## Cs$_{3}$F$_{7}$Pb$_{2}$ (space group C2/c)
r2SCAN results
total magnetic moment per atom: 0.00 μB per atom

## lead chloride (space group P$\bar{3}$m1)
r²SCAN+rVV10 results
total magnetic moment per atom: 0.00 μB per atom

## F$_{4}$Li$_{2}$Pb (space group I422)
r2SCAN results
total magnetic moment per atom: 0.00 μB per atom

## Cl$_{5}$SrTl$_{3}$ (space group Cm)
r²SCAN+rVV10 results
total magnetic moment per atom: 0.00 μB per atom